## KLiZnP<sub>2</sub>O<sub>7</sub> (#26)
DFT (r2SCAN) results
energy above the convex hull: 0.0 meV/atom
cohesive energy per atom: 4.94 eV atom⁻¹
density: 2.95 g/cm^3

## K<sub>6</sub>NpO<sub>6</sub> (#148)
r2SCAN+U results
electric field gradient (EFG) V<sub>zz</sub> at potassium nuclei: -4.52 ×10²¹ V/m²
asymmetry parameter η of the K EFG tensor: 0.94
K NQCC (absolute value): 6.59 MHz
K NQR frequency ν<sub>NQR</sub> (highest line): 3.75 MHz
electric field gradient (EFG) V<sub>zz</sub> at oxygen nuclei: 3.08 ×10²¹ V/m²
asymmetry parameter η of the O EFG tensor: 0.27

## AlMnLa3Se7 (P6_3)
r2SCAN+rVV10 results
net magnetic moment μ: 0.00 μB/atom

## BaCF (#12)
DFT (r2SCAN) results
nearest-neighbour spacing d(C–C): 1.25 angstrom
shortest Ba–F distance: 2.65 angstrom